Task: estimate the r²SCAN result for CuNi (space group Pnma, #62).
Answer: resistivity times mean free path along worst axis 12.1 ×10⁻¹⁶ Ω m² and spin polarisation of current 77 %

Task: estimate the r²SCAN result for Pu3F8 (space group Pm-3m, #221).
Answer: formation energy -4.00 eV/atom

Q: What does r²SCAN+rVV10 give for In2La6NF (space group Fm-3m, #225)?
A: The nearest neighbours (La–N) is 2.48 Å, the nearest neighbours (La–F) is 2.63 Å and the nearest neighbours (La–In) is 3.61 Å.

Task: estimate the r²SCAN result for In5S8 (space group F-43m).
Answer: electrons per atom (filled shells, In 5s) 0.9, band centre from the Fermi level (filled shells, In 5s) -5.79 eV, electrons per atom (filled shells, In 5p) 1.5, electrons per atom (filled shells, S 3p) 4.6 and band centre from the Fermi level (filled shells, S 3p) -1.97 eV

Task: estimate the r²SCAN result for NaSrSn2 (space group Cmcm).
Answer: states at Fermi level with spin-orbit coupling 0.28 per eV per atom

Q: What does r²SCAN give for TaRh5In4 (space group P4/mmm)?
A: The nearest neighbours (Ta–Rh) is 2.73 Å and the nearest neighbours (Rh–In) is 2.77 Å.

Task: estimate the r²SCAN result for Ag2IrY3 (space group Cmmm, #65).
Answer: width of hyperbolic range 0.00 eV and mean interband ε2 from 800 to 2500 nm 24

Q: What does r²SCAN give for Mg2PtZn6 (space group P-3m1)?
A: The resistivity times mean free path along worst axis is 14.3 ×10⁻¹⁶ Ω m².

Q: What does r²SCAN give for Zr4ZnO2 (space group Cmcm)?
A: The colour CIELAB (L*) is 77, the colour CIELAB (a*) is 0.00, the colour CIELAB (b*) is 1 and the colour CIELAB (C*) is 1.

Q: What does r²SCAN give for ordered CaPtIn1.5Ga0.5 (space group Cm, #8)?
A: The field gradient Vzz (Ga) is 6.54 ×10²¹ V/m², the field gradient's asymmetry (Ga) is 0.13, the quadrupole coupling size (Ga) is 27.0 MHz and the highest NQR line (Ga) is 13.5 MHz.

Q: What does r²SCAN give for RbNa2AlF6 (space group P21/c)?
A: The mean Bader charge (Rb) is 0.91 e, the mean Bader charge (Na) is 0.91 e, the mean Bader charge (Al) is 2.63 e and the mean Bader charge (F) is -0.89 e.

Task: estimate the r²SCAN result for ZrSc2Na2S6 (space group C2/m, #12).
Answer: mean Bader basin volume (Na) 9.3 Å³, mean Bader basin volume (Sc) 10.0 Å³, mean Bader basin volume (Zr) 12.3 Å³ and mean Bader basin volume (S) 31.5 Å³

Q: What does r²SCAN give for In2Ba4O (space group P2_1/m, #11)?
A: The volume is 41.0 Å³/atom.

Q: What does r²SCAN give for Zn3Rh4Mo (space group P4/mmm, #123)?
A: The interband ε2 (0.5 eV) is 50, the interband ε2 (0.75 eV) is 33, the interband ε2 (1 eV) is 40, the interband ε2 (1.25 eV) is 31, the interband ε2 (1.5 eV) is 29 and the interband ε2 (2 eV) is 34.

Task: estimate the r²SCAN result for Ni5SrSb2 (space group Immm, #71).
Answer: absorption of a small sphere in water (400 to 700 nm) 27 μm²/μm³ and absorption of a small sphere in water (700 to 1350 nm) 6.1 μm²/μm³

Task: estimate the r²SCAN result for RhCo2Hf3 (space group Cmmm, #65).
Answer: nearest neighbours (Hf–Co) 2.75 Å and nearest neighbours (Hf–Rh) 2.77 Å

Q: What does r²SCAN give for Ga2Ir2CoTi2Mg (space group P-4m2, #115)?
A: The nearest neighbours (Ti–Co) is 2.60 Å, the nearest neighbours (Ti–Ir) is 2.60 Å, the nearest neighbours (Co–Ga) is 2.62 Å, the nearest neighbours (Ir–Ga) is 2.62 Å and the nearest neighbours (Mg–Ga) is 2.68 Å.

Task: estimate the r²SCAN result for InHg (space group R-3m, #166).
Answer: reflectance (450 nm) 79 %, reflectance (550 nm) 70 %, reflectance (633 nm) 75 % and reflectance (650 nm) 77 %

Q: What does r²SCAN+U+rVV10 shifted to the HSE06 gap give for SnCrTlCl6 (space group P312, #149)?
A: The refractive index at long wavelengths is 1.99, the electronic permittivity is 3.98, the refractive index at 589 nm is 2.09, the birefringence at long wavelengths is 0.062, the birefringence at 589 nm is 0.072 and the onset of direct absorption at 1 per μm is 2.60 eV.

Task: estimate the r²SCAN result for Au2CaGe2 (space group I4/mmm, #139).
Answer: mean Bader charge (Ca) 1.46 e, mean Bader charge (Au) -0.69 e and mean Bader charge (Ge) -0.04 e

Q: What does r²SCAN+U give for GaFeAg2O4 (space group P-3m1, #164)?
A: The hole mass (in the ab plane) is 3.5 m_e and the hole mass (along c) is 4.9 m_e.

Task: estimate the r²SCAN+rVV10 shifted to the HSE06 gap result for Na2LiAsBr6 (space group R3).
Answer: refractive index at long wavelengths 2.05, electronic permittivity 4.21, refractive index at 589 nm 2.16, birefringence at long wavelengths 0.023, birefringence at 589 nm 0.030 and Abbe number 12

Q: What does r²SCAN give for Sn3Pd4YLa2 (space group P-4m2, #115)?
A: The mean Bader basin volume (La) is 24.4 Å³, the mean Bader basin volume (Y) is 16.7 Å³, the mean Bader basin volume (Pd) is 24.3 Å³ and the mean Bader basin volume (Sn) is 24.4 Å³.

Task: estimate the r²SCAN+rVV10 result for PaSe5 (space group Cmcm, #63).
Answer: wavelength (dip in reflectance) 680 nm and reflectance (dip in reflectance) 28 %